DFT results

clean Ir(111), surface Ir atom (bonded to 9 Ir, and to Se of the adsorbate; 0.1 Å above the adsorbate-free surface's top heavy atom; one of 2 alike) beside reacted H2Se (split into Se (on Ir) and 2 × H (on Ir)), adsorbed at a surface density of 0.98 × 10¹⁴ per cm² / r²SCAN+rVV10 (remark: other products may be lower) / lower end of the Ir–Ir bond-length range: 2.66 angstrom / length of the longest iridium–iridium bond: 2.79 angstrom / substrate–adsorbate bond distance d(Ir–Se): 2.43 angstrom